{"formula": "ordered InTe0.5Se0.5", "sg": "Fmmm", "case": "biaxially strained by -1.5% in the (010) plane", "xc": "HSE", "cell volume per atom [Å³ per atom]": 30.5}
{"formula": "Tl2LaAcTe3Se", "sg": "C2/m", "case": "+1% equibiaxial strain in (001), other strain components zero", "xc": "r²SCAN", "reciprocal of the direction-averaged inverse hole effective mass [mₑ]": 0.331, "strain-induced change in total energy [meV atom⁻¹]": 1.606, "average in-plane stress (tensile positive) [GPa]": 0.659}
{"formula": "Zn12TaHfY2", "sg": "P-6m2", "xc": "MACE-MPA-0 (machine-learned potential)", "polycrystalline shear modulus in the Voigt-Reuss-Hill approximation [GPa]": 33.84, "VRH Young's modulus [GPa]": 89.10, "single-crystal elastic constant C11 [GPa]": 115.0, "single-crystal elastic constant C12 [GPa]": 65.61, "single-crystal elastic constant C13 [GPa]": 54.12, "single-crystal elastic constant C33 [GPa]": 153.1}
{"formula": "CdCu2SiO2Te2", "sg": "C2", "xc": "GGA-PBEsol", "E_form [eV/atom]": -0.70}
{"formula": "ordered Mg0.25Hg0.75S", "sg": "R3m", "case": "lattice fixed to that of MgCd3S4", "xc": "r²SCAN", "calculated energy band gap [eV]": 0.38}
{"formula": "C6H18SSi2", "sg": "C2/c", "case": "P = 4 GPa", "xc": "DSH", "calculated energy band gap [eV]": 8.15}
{"formula": "SiPd2", "sg": "I4/mmm", "case": "+3.38% [100]/[001] shear strain", "xc": "LDA+SOC", "density of states within about 0.2 eV of the Fermi energy [states/eV per atom]": 0.362}
{"formula": "Cd4SnSe5", "sg": "I-4", "xc": "r²SCAN", "remark": "doubtful", "reciprocal of the direction-averaged inverse hole effective mass [mₑ]": 5.529}
{"formula": "HgZnMg4As4", "sg": "P3m1", "case": "ε_[0001] = -3%, uniaxial", "xc": "DFT-LDA", "remark": "doubtful: the gap is so narrow that the bands may be crossed or inverted", "calculated smallest direct gap [eV]": 0.383}
{"formula": "Ga6InP4Sb3", "sg": "Cm", "xc": "PET-OMat-S (machine-learned potential)", "remark": "without LO-TO splitting", "ω_max(Γ) [cm⁻¹]": 336}
{"formula": "Ag5V", "sg": "P2/m", "case": "P = 3 GPa", "xc": "r²SCAN", "magnetization M [μ_B/atom]": 0.00}
{"formula": "NiGe2", "sg": "C2/m", "case": "ε_[100] = +3%, uniaxial", "xc": "r²SCAN+rVV10", "density of states within about 0.2 eV of the Fermi energy [states/eV per atom]": 0.329}